First-principles data

Calculations on a surface Si atom (bonded to 3 Si, and to O of the adsorbate; 0.4 Å below the adsorbate-free surface's top heavy atom) beside intact adsorbed Cr(CO)6 on bare Si(100) in the p(2×2) buckled-dimer reconstruction (θ = 0.85 nm⁻²) with r²SCAN on r²SCAN+rVV10 geometries yield a ground-state Bader charge of Si of 0.12 e.

With r²SCAN, we obtain for Cd_Si in beta-trisilicon tetranitride (P6_3/m) (charge -2, atom: Si with 4 N at 1.63 to 1.76 Å, 3.0 Å from the defect) a ground-state Bader charge of Si of 3.09 e and a defect-induced change in the Bader charge on silicon of 0.01 e.

Calculations on a surface Si atom (bonded to 4 Ni and Si, and to O of the adsorbate; level with the adsorbate-free surface's top heavy atom) beside reacted WOCl4 (split into Cl3OW (on Ni and Si) and Cl (on Si)) on bare Pnma-NiSi(010) (shortest cell edge along b) (θ = 0.89 nm⁻²) with r²SCAN on r²SCAN+rVV10 geometries (remark: the thin slab distorts; the surface is metastable, as it has a lower form; other products may be lower) yield a ground-state Bader charge of Si of 1.00 e and a final-state Bader charge of Si, including the core-hole charge of 0.35 e.

With r²SCAN on r²SCAN+rVV10 geometries, we obtain for a surface Si atom (bonded to 2 O and C, and to O of the adsorbate; 1.8 Å below the adsorbate-free surface's top heavy atom) beside reacted atomic O (turned into CH3O (with CH3 from the slab, on Si)) on amorphous SiO2 surface at a coverage of 4.1 Si-CH3 groups per nm² (θ = 0.69 nm⁻²) (remark: one small patch, and a learned potential made the glass; other products may be lower) a ground-state Bader charge of Si of 3.12 e and a final-state Bader charge of Si, including the core-hole charge of 3.01 e.

Calculations on N_i–O_i in 4H-carborundum (4H polytype, +1 charge state, C site with 4 Si neighbors at 1.89 Å) with r²SCAN yield an average net Bader charge of 2 silicon atoms at a distance of 3.7 Å from the defect centre of 2.71 e and a C Bader charge (one atom, 3.9 Å from the defect center) of -2.73 e.

Calculations on a surface Si atom (bonded to 4 Ti and 2 Si, and to Si of the adsorbate; level with the adsorbate-free surface's top heavy atom) beside reacted Si2H6 (split into 2 × SiH3 (on Si and Ti)) on clean C54-TiSi2(001) slab (θ = 0.64 nm⁻²) with r²SCAN on r²SCAN+rVV10 geometries (remark: the thin slab distorts; the surface is metastable, as it has a lower form; other products may be lower) yield a ground-state Bader charge of Si of -0.47 e and a final-state Bader charge of Si, including the core-hole charge of -1.27 e.

Calculations on N_O–Si_Hf in monoclinic hafnium(IV) oxide (P2_1/c) (charge -1, on the O site with 4 Hf at 2.14 to 2.25 Å, atom: Si with 3 O at 1.66 to 1.70 Å and 1 N at 1.76 Å, part of the defect) with r²SCAN yield a ground-state Bader charge of Si of 3.09 e.

With r²SCAN, we obtain for Si substituting for Ga at the (111) coherent twin boundary in cubic GaSb (gallium(III) antimonide) (F-43m) (rotation twin, q = +1) a silicon Bader net charge at the nearest site to the fault plane of 0.16 e, a d_min(Si–X) at the site nearest the fault plane, X = any neighboring atom of 2.626 Å, a Q_Bader(Si), far from the fault of 0.17 e and a nearest-neighbor distance of Si far from the fault of 2.625 Å.

Calculations on a Si atom (bonded to 2 N and 2 C) of intact adsorbed SiMe2(NMe2)2 on bare CoSi2(111) slab whose topmost trilayer is Si–Co–Si (θ = 0.91 nm⁻²) with r²SCAN on r²SCAN+rVV10 geometries yield a ground-state Bader charge of Si of 2.87 e.

Calculations on a Si atom (in C4H12NSi; bonded to N and 2 C, and to O of the surface) of reacted SiMe3(NMe2) (split into C4H12NSi (on Ir and O) and CH3 (on O)) on (111) surface of iridium with 25% of its fcc hollows occupied by oxygen in a 2×2 superstructure (θ = 0.98 nm⁻²) with r²SCAN on r²SCAN+rVV10 geometries (remark: other products may be lower) yield a ground-state Bader charge of Si of 2.93 e, a final-state Bader charge of Si, including the core-hole charge of 2.40 e and an adsorbate Bader electron gain in the core-hole state (overstates charge transfer) of 0.51.

With r²SCAN, we obtain for an added Si atom (bonded to 4 O at 1.62 to 1.68 Å; 3.4 Å into the amorphous HfO2 from the electrode's outer plane) at Si on Hf's site (3.4 Å into the amorphous HfO2 from the electrode's outer plane) in a stack of metal-insulator-metal stack of amorphous HfO2 and amorphous SiO2 with TiN(001) electrodes (oxygen excess of 1.7 nm⁻²) (remark: one small model of the interface; includes a wider rearrangement of the stack) a ground-state Bader charge of Si of 3.29 e and a core-hole-induced increase in on-site electron occupation for bands within about 1 eV of E_F of 0.02.